CdZnTe2 in P3m1
functional: DFT (PBEsol)
V/N: 31.1 Å³ per atom

NbW2MoSe8 in Pmm2
functional: GFN1-xTB (tight binding)
V/N: 18.7 Å³ per atom